## SnTiSe4 (P-1), Hf(Sn) center, 1/4 substitution
r2SCAN+D3(BJ)-ATM results
remark: doubtful: it includes the strain energy of another functional's geometry
substitutional energy: -3.48 eV

## Sr2ScBiO6 (P21/c), Ba substituting for Sr, 1 in 8
r²SCAN results
substitutional energy: 0.24 eV

## cubic Laves phase Co2Y (Fd-3m), Zr(Y) center, 1/8 substitution
SevenNet-l3i5 (machine-learned potential) results
substitutional energy: -0.28 eV

## Sn3Au4Ba2Sb (C222), In(Au) center (site 1 of 3), 1/12 substitution
PET-OMat-S (machine-learned potential) results
substitutional energy: 0.41 eV

## In7Mg (Fm-3m), Cd(Mg) center, 1/4 substitution
HSE results
substitutional energy: 0.31 eV

## hexagonal hafnium diboride, W(Hf) center, 1/8 substitution
GGA-PBEsol results
substitutional energy: 2.67 eV

## Pd3PtCa2Si4 (C222), Al(Si) center (site 3 of 3), 1/12 substitution
HSE results
substitutional energy: -0.06 eV

## Nb2TiSiC4 (P3m1), Ta substituting for Nb (site 2 of 2), 1 in 8
r2SCAN-L results
remark: doubtful: it includes the strain energy of another functional's geometry
substitutional energy: -0.16 eV

## Ba2ThAg2Se5 (C2/m), Sr substituting for Ba, 1 in 6
HSE results
remark: doubtful: it includes the strain energy of another functional's geometry
substitutional energy: 0.42 eV

## AlCo2Si2 (P-3m1), Zn(Al) center, 1/9 substitution
GGA-PBEsol results
substitutional energy: 0.94 eV

## PtMgBa2O6 (Fm-3m), Zn(Mg) center, 1/4 substitution
rev-vdW-DF2 results
remark: doubtful: it includes the strain energy of another functional's geometry
substitutional energy: 2.90 eV

## half-Heusler TiPtGe (F-43m), Y substituting for Pt, 1 in 8
HSE results
remark: doubtful: it includes the strain energy of another functional's geometry
substitutional energy: 7.33 eV

## HfTi6SiC4 (P-6m2), Ag substituting for Ti (site 2 of 3), 1 in 24
PET-OMAD-S (machine-learned potential) results
substitutional energy: 2.90 eV

## ScY3O6 (R-3), Ir(Sc) center (site 1 of 2), 1/4 substitution
r2SCAN+D3(BJ) results
substitutional energy: 8.13 eV

## Mg4Ca3Ge4 (C2/m), Sb(Ge) center (6-fold site), 1/12 substitution
LAK results
remark: doubtful: it includes the strain energy of another functional's geometry
substitutional energy: 0.03 eV

## GeS2 (germanium disulphide) (P42/nmc), C(S) center, 1/16 substitution
PET-OMat-S (machine-learned potential) results
remark: doubtful: it includes the strain energy of another functional's geometry
substitutional energy: 4.60 eV

## gamma2-Al8Mn5 (R3m), W(Mn) center (next to 7 Al and 5 Mn), 1/10 substitution
r²SCAN results
remark: doubtful
substitutional energy: 0.21 eV

## Cu2SrO3 (Cmmm), Sc(Cu) center, 1/12 substitution
r2SCAN+rVV10 results
substitutional energy: -5.81 eV

## B20 nickel monosilicide, Be(Si) center, 1/16 substitution
GGA-PBEsol results
substitutional energy: -0.92 eV

## Fe5Si (P-3m1), Al(Si) center, 1/6 substitution
PET-OMat-S (machine-learned potential) results
substitutional energy: 0.43 eV

## InFe2Zr2 (P4/mbm), Na(Zr) center, 1/12 substitution
r²SCAN results
substitutional energy: 2.41 eV

## Sn4HfSSe9, P(Se) center (site 2 of 9) in a sheet, 1/18 substitution
AM05 results
remark: doubtful: it includes the strain energy of another functional's geometry
substitutional energy: 2.18 eV

## wurtzite magnesium telluride, Sr(Mg) center, 1/24 substitution
GGA-PBEsol results
substitutional energy: -0.92 eV

## Ge4STe3 (Cm), Sb(Te) center (site 1 of 4), 1/12 substitution
r²SCAN results
substitutional energy: 0.63 eV

## In2Pd (C2/m), Ge(In) center (11-fold site), 1/24 substitution
r²SCAN results
substitutional energy: 0.55 eV

## Zn4Y3Mg (R-3m), In(Mg) center, 1/4 substitution
r²SCAN results
substitutional energy: -0.16 eV

## AuPd3Te8 (C2/m), As(Au) center, 1/4 substitution
GGA-PBEsol results
remark: doubtful
substitutional energy: 0.31 eV

## In7As5Sb2 (C2/m), Se(Sb) center, 1/4 substitution
HSE results
substitutional energy: -1.47 eV

## Ti2TaAlC2 (P-3m1), N substituting for C (next to 3 Ta and 3 Ti), 1 in 16
r²SCAN results
remark: doubtful
substitutional energy: -1.21 eV

## monoclinic tantalum(IV) telluride (C2/m), La(Ta) center (site 1 of 2), 1/9 substitution
MACE-MPA-0 (machine-learned potential) results
remark: doubtful: it includes the strain energy of another functional's geometry
substitutional energy: -0.74 eV

## L12 Pt3Co, Al(Co) center, 1/8 substitution
r²SCAN results
remark: doubtful: it includes the strain energy of another functional's geometry
substitutional energy: -2.21 eV

## Hg2Cd4Se3Te3 (P3m1), Sb(Hg) center (next to 1 Se and 3 Te), 1/6 substitution
r²SCAN results
remark: doubtful
substitutional energy: 1.70 eV